Calculated properties

Formula; System; Theory; Remark; Calculated bandgap energy (counting any defect levels) [eV]
Hf0.5Zr0.5O2 in the monoclinic P21/c structure, Al content 6.25% of cation sites, oxygen-vacancy content 1.56% compensating and 1.56% uncompensated, per oxygen site; zero pressure, one Hf15Zr15Al2O62 SQS; DFT-HSE06; not checked against measurements; 2.0
Y,Ta-codoped polar orthorhombic HfO2 (Pca2₁) with 6.25% Y and 6.25% Ta on the cation sites; (001) film, biaxial strain ε = 0%, one quasi-random cation arrangement in a Hf28Y2Ta2O64 cell; HSE06 on r2SCAN+rVV10 geometries; not checked against measurements; 5.4